Simulation summary

zirconium silicate in I41/amd, magnesium substitutional on zirconium by DFT-HSE06 (remark: this charge state isn't settled) → distance from the Mg atom to its nearest neighbour, O (charge +2) 1.87 Å, displacement of the Mg atom from the lattice site (charge +2) 0.51 Å, distance from the Mg atom to its nearest neighbour, O (charge +1) 1.88 Å, displacement of the Mg atom from the lattice site (charge +1) 0.38 Å, distance from the Mg atom to its nearest neighbour, O (charge 0) 2.01 Å, displacement of the Mg atom from the lattice site (charge 0) 0.32 Å
HfO2 in P42/nmc, Mg on Hf's site by DFT-r2SCAN → distance from the Mg atom to its nearest neighbour, O (charge +2) 2.02 Å, displacement of the Mg atom from the lattice site (charge +2) 0.30 Å, distance from the Mg atom to its nearest neighbour, O (charge 0) 1.97 Å, displacement of the Mg atom from the lattice site (charge 0) 0.31 Å
tetragonal BaTiO3 in P4mm, Mg on Ba's site by DFT-r2SCAN (remark: the perfect host is probably unstable at 0 K) → distance from the Mg atom to its nearest neighbour, O (charge +2) 2.06 Å, displacement of the Mg atom from the lattice site (charge +2) 0.88 Å
β-gallium oxide in C2/m, magnesium substitutional on gallium, Wyckoff position 4i, 6-fold coordinated by O, average bond length 2.00 Å by DD-RSH-CAM → distance from the Mg atom to its nearest neighbour, O (charge +1) 1.96 Å, displacement of the Mg atom from the lattice site (charge +1) 0.25 Å, distance from the Mg atom to its nearest neighbour, O (charge 0) 1.98 Å, displacement of the Mg atom from the lattice site (charge 0) 0.12 Å, distance from the Mg atom to its nearest neighbour, O (charge -1) 2.00 Å, displacement of the Mg atom from the lattice site (charge -1) 0.01 Å